DFT results

[r²SCAN+rVV10] Cl₂ precursor or reactant on a dried a-SiO₂ film surface with strained, exposed Si and 1.4 free OH/nm², adsorbed as the whole molecule, 0.69 per square nanometre (remark: one small patch, and a learned potential made the glass; the surface is metastable, as it has a lower form): E_def,surf = 0.02 eV, adsorbate preparation energy = 0.01 eV, interaction energy (E_int) of the distorted fragments, adsorbate and surface = -0.44 eV, nonlocal vdW term of the adsorption energy = -0.18 eV, zero-point energy change upon adsorption (ΔZPE) = 0.02 eV, highest harmonic vibrational frequency of the adsorbate = 512 cm-1
[r²SCAN+rVV10] SiH₂I₂ adsorbed on H-terminated Si(100)-(2×1) with one H per dimer atom, adsorbed as the whole molecule, 0.85 per square nanometre: E_def,surf = 0.01 eV, adsorbate preparation energy = 0.00 eV, interaction energy (E_int) of the distorted fragments, adsorbate and surface = -0.38 eV, nonlocal vdW term of the adsorption energy = -0.30 eV, zero-point energy change upon adsorption (ΔZPE) = 0.01 eV, highest harmonic vibrational frequency of the adsorbate = 2254 cm-1
[r²SCAN+rVV10] atomic oxygen on bare m-HfO₂(-111), surface coverage 0.76 /nm²: E_def,surf = 0.61 eV, interaction energy (E_int) of the distorted fragments, adsorbate and surface = -3.32 eV, nonlocal vdW term of the adsorption energy = -0.11 eV, zero-point energy change upon adsorption (ΔZPE) = 0.08 eV, highest harmonic vibrational frequency of the adsorbate = 910 cm-1
[r²SCAN+rVV10] EtSH adsorbed on hydroxylated α-Al2O3(0001), with 15.3 bridging OH per nm², adsorbed as the whole molecule, 0.73 per square nanometre: E_def,surf = 0.02 eV, adsorbate preparation energy = 0.00 eV, interaction energy (E_int) of the distorted fragments, adsorbate and surface = -0.60 eV, nonlocal vdW term of the adsorption energy = -0.25 eV